## Rh4CdMg3Ge2 [No. 8]
DFT-PBEsol results
remark: doubtful: the cell and its end members may not have kept one structure
ΔE_mix vs. Immm Mg2Rh2Ge and Immm Cd2Rh2Ge: -2.592 meV per atom

## Rh2CdMgGe [No. 8]
WC results
remark: doubtful: it includes the strain energy of another functional's geometry
ΔE_mix vs. Immm Mg2Rh2Ge and Immm Cd2Rh2Ge: -12.28 meV per atom